Task: estimate the r2SCAN+rVV10 result for an N atom (in C12H33HfN4; bonded to 2 C and Hf; one of 3 alike) of reacted Hf(NEtMe)4 (turned into C12H33HfN4 (with H from the slab, on O)) on am-HfO2 with a surface OH concentration of 6.7 per nm² (surface concentration Γ = 0.42 nm⁻²) (remark: one small patch, and a learned potential made the glass; other products may be lower).
Answer: length of the shortest nitrogen–carbon bond 1.44 Å, distance from N to its farthest bonded C neighbor 1.46 Å, bond length d(N-Hf) 2.08 Å and Δz above the uppermost heavy atom of the adsorbate-free surface 2.0 Å

Task: estimate the r2SCAN+rVV10 result for an N atom (in C2H6N; bonded to 2 C, and to Al of the surface) of reacted Sn(NMe2)4 (split into C4H12N2Sn (on Al and N), C2H6N (on Al and N) and C2H6N (on Al)) on pristine AlN(10-10) (surface concentration Γ = 0.59 nm⁻²) (remark: other products may be lower).
Answer: length of the shortest nitrogen–carbon bond 1.45 Å, distance from N to its farthest bonded C neighbor 1.46 Å, d(N–Al_surf) 1.87 Å and Δz above the uppermost heavy atom of the adsorbate-free surface 1.9 Å

Q: What does r2SCAN+rVV10 give for an N atom (bonded to 2 C and Hf, and to Si of the surface) of intact adsorbed Hf(NEt2)4 on amorphous SiO2 with 4.1 F atoms/nm² (surface concentration Γ = 0.69 nm⁻²) (remark: one small patch, and a learned potential made the glass; the surface is metastable, as it has a lower form)?
A: The length of the shortest nitrogen–carbon bond is 1.49 Å, the distance from N to its farthest bonded C neighbor is 1.51 Å, the bond length d(N-Hf) is 2.31 Å, the d(N–Si_surf) is 1.90 Å and the Δz above the uppermost heavy atom of the adsorbate-free surface is 0.6 Å.